{"formula": "reaction Mo((CH3)3CN)2* → Mo(CH3C(CH2)(CH3)N)((CH3)3CN)* + H* on Mo(110)", "xc": "optB88-vdW//rev-vdW-DF2", "remark": "the same calculation in rev-vdW-DF2 missed its lab check; a ligand is bound by another atom than usual", "barrier height from the adsorbed reactant to the transition state [eV]": 0.74}